We ran DFT (LDA) on Li-Al co-doped wurtzite ZnO with 25% Li and 25% Al on the cation sites (single-domain, fully relaxed Zn$_{24}$Li$_{12}$Al$_{12}$O$_{48}$ supercell, one special quasi-random structure) (remark: not checked against measurements) and found that its elastic modulus C11 is 179 GPa, its elastic modulus C12 is 92 GPa, its elastic modulus C13 is 85 GPa, its elastic modulus C33 is 185 GPa and its elastic modulus C44 is 42 GPa.
When polar Pca2₁ Hf$_{0.5}$Zr$_{0.5}$O$_{2}$ containing Be on 3.12% of cation sites together with compensating O-site vacancies on 1.56% of O sites (ε$_{biax}$ = -2%, (111) film, one Zr$_{16}$Hf$_{15}$BeO$_{63}$ SQS, monodomain, axes: 1 long, 3 along P (P = 0 in fluorite)) is calculated with DFT-r2SCAN (remark: not checked against measurements), the elastic modulus C11 is 372 GPa, the elastic modulus C22 is 378 GPa, the elastic modulus C33 is 380 GPa, the elastic modulus C23 is 123 GPa, the elastic modulus C13 is 110 GPa and the elastic modulus C12 is 137 GPa.